{"formula": "interstitial H at the coincidence interface of NiAl(110) with bcc Ta(110)", "case": "Γ = 1/0.70 atoms/nm², 2:3 interface supercell, twisted by 0°, Ta lattice strained 0.1% and 0.1%", "xc": "RPBE", "remark": "not checked against measurements; an idealized interface, with no sites tried inside the Ta", "interstitial segregation energy from bulk NiAl at the lowest-energy segregation site (negative if exothermic) [eV]": -0.99}
{"formula": "beta-Si₃N₄", "case": "Auᵢ, charge 0, spin 1/2, about C3h symmetry, nucleus: Au with 9 N at 2.54 to 2.88 Å and 3 Si at 2.70 Å, part of the defect and with the most spin", "xc": "PBEsol on HSE06 geometries", "Voronoi spin population of the atom [electrons]": 0.405}
{"formula": "adsorbate-free Cu(111)", "case": "N atom (in C2H6N; bonded to 2 C, and to 2 Cu of the surface) of the adsorbed product of the step SiMe3* → SiMe2* + Me* (earlier: SiMe3(NMe2) dissociates at its bond to NMe2), adsorption density 1.14 nm⁻²", "xc": "r2SCAN+rVV10", "remark": "the product may have lower forms", "r(N-C) [angstrom]": 1.46, "distance from N to the nearest surface Cu atom [angstrom]": 2.00, "longest N–Cu bond length to the surface [angstrom]": 2.03, "height relative to the topmost heavy atom of the surface before adsorption [angstrom]": 1.7}
{"formula": "AbA/BcB/AbA/BaB-stacked 4L WS₂", "case": "stacking written from the bottom layer up, anion sites capitalized", "xc": "r2SCAN+rVV10", "remark": "not checked against measurements", "layer 1 contribution to the CBM (layers counted from the bottom) [%]": 10, "layer 2 contribution to the CBM (layers counted from the bottom) [%]": 22, "layer 3 contribution to the CBM (layers counted from the bottom) [%]": 44, "layer 4 contribution to the CBM (layers counted from the bottom) [%]": 24}
{"formula": "InN", "case": "vacancy on the N sublattice, net charge +3 per defect, number density 1 x 10^20/cm^3, scattering by free charge carriers excluded", "xc": "r2SCAN + T-matrix and Boltzmann transport", "remark": "this method missed its lab check on dopants that give free carriers; the defect's scattering is probably a little low; a lower structure may have been missed; this charge state may not be the stable one", "300 K lattice thermal conductivity k⊥c [W/m-K]": 38.7, "lattice contribution to the thermal conductivity in the c direction at room temperature [W/m-K]": 41.7}
{"formula": "WC", "sg": "P6̄m2", "case": "interstitial Ru (Ruᵢ) diffusion", "xc": "PBEsol on r2SCAN geometries", "remark": "not checked against measurements", "in-plane migration barrier, (001) plane [eV]": 0.57, "upper-bound activation energy for migration in three dimensions [eV]": 3.56, "highest saddle-point energy along the Ru diffusion path relative to bulk Ru [eV]": 11.56}
{"formula": "polar orthorhombic (Pca21) ZrO2 with Ge on 6.25% of the cation sites, with the dopants filling adjacent cation planes in turn, normal to the polar phase's c axis", "case": "stress-free, Zr30Ge2O64 cell", "xc": "DFT-LDA", "remark": "not checked against measurements", "mean electronic dielectric constant": 5.44}
{"formula": "Mg replacing one Ni atom at a depth of 0.7 Å in Ni-terminated δ-Ni₂Si(100)", "case": "lattice parameters b < a < c, Mg moves off the lattice site on relaxation", "xc": "RPBE on rescaled rev-vdW-DF2 geometries", "remark": "the same calculation in rev-vdW-DF2 missed its lab check on pure metals", "E_seg (vs. equivalent site 3.8 Å deep, negative when this site is preferred) [eV]": -1.15}
{"formula": "Cl-passivated 2×1 Si(100) surface with each dimer atom capped by a single Cl", "case": "one impact of a neutral 50 eV Ar atom, incident along the normal, on a line that passes 0.51 Å from Cl 1.9 Å above the top and 0.27 Å from Si at the top, slab at 0 K, depths below the host's highest atom, negative above it", "xc": "r2SCAN molecular dynamics", "remark": "one trajectory, not a mean", "distance from the impinging particle to its closest neighbor after 0.8 fs of simulation time [angstrom]": 3.66, "distance from the impinging particle to its closest neighbor after 5 fs of simulation time [angstrom]": 3.01, "distance from the impinging particle to its closest neighbor after 9.2 fs of simulation time [angstrom]": 2.38, "distance from the impinging particle to its closest neighbor after 13.5 fs of simulation time [angstrom]": 1.78, "distance from the impinging particle to its closest neighbor after 18.7 fs of simulation time [angstrom]": 1.40, "distance from the impinging particle to its closest neighbor after 27.9 fs of simulation time [angstrom]": 2.30}
{"formula": "corundum (Al₂O₃)", "case": "Na_Al", "xc": "r2SCAN meta-GGA", "N_unpaired (q = -1)": 1, "N_unpaired (q = -2)": 0.0}
{"formula": "Si–N bond scission by aqueous HF in the presence of H₃O⁺ for the SiH(NH₂)₂–NHSiH₃ cluster model of H-rich SiN_x or polysilazane", "case": "extra explicit H2O: 3, etchant: 1 mol/L, preassociated, mechanism: associative, path: alternative to lowest found", "xc": "r2SCAN-D4/SMD//B3LYP-D4", "remark": "this method missed its lab check; ωB97M-V's Si-N barriers are far below those from measured etch rates", "maximum Gibbs energy rise from the reactants or any minimum to a later transition state at 25 °C [kJ mol⁻¹]": 30.4}
{"formula": "clean ruthenium (0001) surface", "case": "reaction [C2H3O2]* + TiCl4 → Cl* + [C2H3O2]TiCl3* at a full inhibitor layer of acetic acid (bound by AcOH → C2H3O2* + ½ H2; 7.6 per nm²), supercell area of 1.57 nm²", "xc": "rev-vdW-DF2//r2SCAN+rVV10", "remark": "not checked against measurements; the adsorbed precursor is ionized, so this holds only at about one per cell", "activation barrier relative to the adsorbed state [eV]": 2.06}
{"formula": "ZrO₂", "sg": "P4₂/nmc", "case": "Li_Zr", "xc": "DD-RSH-CAM", "remark": "this charge state isn't settled", "shortest Li–O bond length, q = +3 [angstrom]": 1.80, "Li displacement from the ideal lattice site, charge state +3 [angstrom]": 0.71}
{"formula": "single W atom on free-standing monolayer 1H-MoSe₂ with a single Mo vacancy", "xc": "HSE06+rVV10 on r2SCAN+rVV10 geometries", "remark": "the same calculation in r2SCAN+rVV10 missed its lab check", "E_bind at the most favourable binding site, free-atom reference, positive when bound [eV]": 14.73, "energy of the most strongly bound site measured from the adatom state on the pristine sheet [eV]": -13.17}
{"formula": "gas-phase dissociation AsEt2 → AsEt + C2H5", "xc": "PBE0-D3(BJ)//ωB97X-D3(BJ)", "remark": "not checked against measurements", "dissociation energy at 0 K [eV]": 2.39}
{"formula": "HfZrO₄", "sg": "Pc", "case": "V_O–V_O, polar orthorhombic phase, Hf and Zr in alternate (001) planes, charge -1, spin 1/2, on the O site with 2 Hf and 2 Zr at a mean 2.19 Å and the O site with 2 Hf and 2 Zr at a mean 2.19 Å, about C1 symmetry, nucleus: Hf with 5 O at 2.03 to 2.21 Å, 3.31 Å from the atom with the most spin", "xc": "DD-PBE0 on HSE06 geometries", "remark": "this charge is never the stable one", "Voronoi spin population of the atom [electrons]": 0.067}
{"formula": "gas-phase reaction Ag(NEt2) → Ag(NHEt) + C2H4", "xc": "transition-state theory on ωB97M(2)//PBE0-D3(BJ)", "remark": "not checked against measurements; the program warned about an electronic state", "common logarithm of the unimolecular rate coefficient in the high-pressure limit (s⁻¹), 200 °C": -11.2, "common logarithm of the unimolecular rate coefficient in the high-pressure limit (s⁻¹), 300 °C": -6.8, "common logarithm of the unimolecular rate coefficient in the high-pressure limit (s⁻¹), 400 °C": -3.8}
{"formula": "elementary step SiH₃SiH₂SiH₂* → SiH₂SiH₂* + SiH₃* on NiSi(111) with mixed Ni/Si termination", "xc": "rev-vdW-DF2", "remark": "this method missed its lab check", "intrinsic activation energy of the surface step, from the adsorbed reactant [eV]": 0.53}
{"formula": "reaction MoO(CH₃)Cl₂* + H* → MoOCl₂* + CH₄* on the Mo(110) surface", "xc": "rev-vdW-DF2", "remark": "this method missed its lab check; a bond is so stretched that an adsorbate may be little more than its pieces; a lower path, on which other bonds change too, may exist; the barrier may be far too high, as the path may not begin at the reactant's lowest pose; further bonds break past the saddle", "activation barrier from reactants adsorbed at infinite separation [eV]": 1.59}
{"formula": "Ru₅Si₃", "sg": "Pbam", "case": "r2SCAN-relaxed structure, c < a < b", "xc": "LAK + Boltzmann transport with a constant relaxation time", "remark": "the same calculation in r2SCAN missed its lab check on Hall coefficients for a constant mean free path; the mean Hall coefficient's sign depends on the scattering that is assumed; so anisotropic that a polycrystal's value can lie far from the mean", "weak-field ordinary Hall coefficient at 295 K with the magnetic field along the a axis [×10⁻¹⁰ m³/C]": -0.501, "ordinary Hall coefficient for B ∥ b and ωcτ ≪ 1 at 295 K (RH < 0 for electrons) [×10⁻¹⁰ m³/C]": 0.588, "ordinary part of the weak-field Hall coefficient at 295 K for H//c (RH < 0 if electron-like) [×10⁻¹⁰ m³/C]": -3.03, "direction-averaged ordinary low-field Hall coefficient RH at 295 K (negative for electrons) [×10⁻¹⁰ m³/C]": -0.979}
{"formula": "a-GaZnO (Ga:Zn = 1:2)", "case": "O vacancy holding one H (charge 0; as H on metal; the missing O was bonded to 1 Ga and 3 Zn; nearest metals Ga at 1.8 Å, Zn at 2.1 Å, Zn at 2.2 Å, Zn at 3.0 Å and Ga at 3.3 Å)", "xc": "LAK on r2SCAN geometries", "remark": "not checked against measurements; a learned potential made the glass; this form is never the stable one in HSE06", "root-mean-square width of the entire electron spin resonance spectrum arising from indium, gallium and hydrogen hyperfine interactions [mT]": 3.6, "rms EPR linewidth ΔB_rms (whole pattern, In, Ga and H hyperfine structure, top-contributing nucleus left out) [mT]": 2.2, "participation ratio P of the spin distribution (~160-atom cell, whole cell = 1)": 0.037}
{"formula": "a-In–Ga–Zn–O with cation ratio In:Ga:Zn = 4:2:3", "case": "O atom (bonded to 3 In and 1 Zn; 3.06 Å from the defect) at interstitial H (charge +1; as a hydroxyl; nearest metals Ga at 2.4 Å, In at 2.7 Å, Ga at 2.8 Å, In at 2.8 Å and In at 2.8 Å)", "xc": "LAK on r2SCAN geometries", "remark": "such values missed their lab check; a learned potential made the glass", "¹⁷O quadrupole coupling constant (C_Q) [MHz]": 2.01}
{"formula": "free-standing (110)-oriented film of polar orthorhombic HfO₂ (Pmn21, 8 cation layers thick)", "case": "indices defined for lattice constants 3.4, 5.1, 3.8 Å, nothing adsorbed", "xc": "r2SCAN+rVV10", "remark": "the same calculation in HSE06 missed its lab check; the k-mesh can miss a band edge", "depth of the bulk valence band maximum below the average of the two surface vacuum levels [eV]": 7.18}
{"formula": "AlCl₃ on α-cristobalite SiO₂ (101) with 4.9 Si-H groups per square nanometre", "case": "not dissociated, surface concentration 0.61E14 cm-2", "xc": "ωB97M-V//r2SCAN+rVV10", "remark": "not checked against measurements; counts from the monomer, though the vapour can be largely dimers", "adsorption energy (negative if bound) [eV]": -1.03}